First-principles data

crystal, symmetry, system, theory, remark, transition-state (TS) energy for CO2 splitting at the r2SCAN level [eV]
Ni3ZnB2, C2/m, (001) surface, DFT-r2SCAN, "on (001), C next to Ni, O to Zn, at a higher saddle than the lowest, with the bond at 2.01 Å", 0.23